HSE12s predicts that the (001) Al2PtBa surface (Cmcm) (14.6 Å slab) has a work function φ of 3.34 eV.
DFT-LDA predicts that the (010) surface of Pd4Cu5 (Immm) (8.0 Å film) has a work function φ of 5.04 eV.
DFT-LDA gives the (100) surface of LaPtAlSi2 (I4mm) (13.0 Å film) a work function φ of 4.11 eV.
r2SCAN meta-GGA gives the (001) AlAu5Pd6 surface (Immm) (18.7 Å slab) a work function φ of 5.09 eV.
r2SCAN meta-GGA gives the (10-10) AgMg3Ca2 surface (P63/mmc) (15.8 Å slab) a work function φ of 3.15 eV.
HSE06 hybrid DFT gives the (11-20) AlGaTi4N2 surface (P-6m2) (4.5 Å slab) a work function φ of 3.63 eV.
HSE06 hybrid DFT gives a (100) film of PdNbHf (around 8 Å in thickness, indices relative to the ordered structure's axes, outermost Pd exchanged for Ag) a work function φ of 3.57 eV.
v2-sregTM gives the (010) In2Rh3Mg surface (Cmmm) (6.7 Å slab) a work function φ of 4.53 eV.
r²SCAN+SOC gives the (001) Au2Y surface (I4/mmm) (8.9 Å slab) a work function φ of 4.73 eV.
DFT (PBEsol) gives the (100) SnNi8As2 surface (P-1) (8.2 Å slab) a work function φ of 4.76 eV.
DFT-LDA predicts that a sheet of VMoS4 has a work function φ of 6.17 eV.
HSE06 hybrid DFT predicts that a (100) film of FeHf4 (about 12 Å thick, with scandium in place of the outermost hafnium) has a work function φ of 3.43 eV.
DFT (PBEsol) gives the (100) Pd3Ir surface (I4/mmm) (3.9 Å slab) a work function φ of 5.30 eV.
vdW-DF3-opt1 predicts that the (110) ZnRu2W surface (Fm-3m) (4.3 Å slab) has a work function φ of 5.06 eV.
rev-vdW-DF2 predicts that the (11-20) RuLa surface (P63/mmc) (7.3 Å slab) has a work function φ of 3.43 eV.
DFT (PBEsol) predicts that the (10-10) surface of Rh5Co (P-3m1) (9.2 Å film) has a work function φ of 4.92 eV.
BLYP predicts that the (001) Ti2TaO6 surface (P42/mnm) (13.4 Å slab) has a work function φ of 2.92 eV.
r²SCAN+rVV10 gives the (001) surface of BaNiGa2 (Cmcm) (7.1 Å film) a work function φ of 3.39 eV.
SOGGA gives the (10-10) surface of TiV2 (P63/mmc) (13.0 Å film) a work function φ of 4.01 eV.
DFT-LDA gives a sheet of nickel diselenide (P-3m1) (3 monolayers) a work function φ of 5.07 eV.
DFT (PBEsol) gives a (10-10) film of GaIn2Mg3Ca3 (approximately 14 Å thick, indexed in the unit cell of the ordered structure) a work function φ of 3.21 eV.
HSE12s predicts that the (001) surface of LaZrTe3 (C2/m) (9.4 Å film) has a work function φ of 4.56 eV.
rMS-RPBEl predicts that the (100) CuRhMg4 surface (I422) (6.3 Å slab) has a work function φ of 3.29 eV.
r²SCAN+D3(BJ) predicts that the (110) AgZr2Sc2 surface (I4/mmm) (9.0 Å slab) has a work function φ of 3.41 eV.
vdW-DF-cx predicts that a (101) film of Mo4VSi3 (around 11 Å in thickness, indices relative to the ordered structure's axes, outermost Mo exchanged for W) has a work function φ of 4.34 eV.
DFT (PBEsol) predicts that the (10-10) AlPtCa surface (P-62m) (17.8 Å slab) has a work function φ of 2.80 eV.
r²SCAN+D3(BJ) gives a sheet of Ta2CSb2 (R-3m) (3 monolayers) (remark: doubtful) a work function φ of 4.48 eV.
HSE06 hybrid DFT predicts that the (110) Ni4TiMg3 surface (P4/mmm) (10.5 Å slab) has a work function φ of 3.98 eV.
DFT (PBEsol) gives the (100) ZnRh2Mg2 surface (P4/mbm) (12.9 Å slab) a work function φ of 3.92 eV.
HSE06 hybrid DFT gives the (010) Ni5As2 surface (Ibam) (11.2 Å slab) a work function φ of 4.57 eV.
r²SCAN+rVV10 predicts that the (010) GaCuV2 surface (P21/m) (6.2 Å slab) has a work function φ of 4.06 eV.
DFT (PBEsol) gives the (100) Al2Ni surface (C2/m) (6.4 Å slab) a work function φ of 4.54 eV.